Calculated properties

HSE06 hybrid DFT predicts that CaBe2Ge2-type CeNi₂As₂(100) surface (thickness t = 4.2 Å) has a calculated bandgap energy of 0.00 eV.
r2SCAN meta-GGA gives Mn₄FeAl₅(110) surface [P4/mmm, No. 123] (thickness t = 7.9 Å) a calculated bandgap energy of 0.00 eV.
r2SCAN meta-GGA predicts that Pt₂AuZn₆ [C2/m, No. 12] has a calculated bandgap energy of 0.00 eV.
HSE06 hybrid DFT gives Sn₄Hg₂S₃Te₃ [Pm, No. 6] a calculated bandgap energy of 0.82 eV.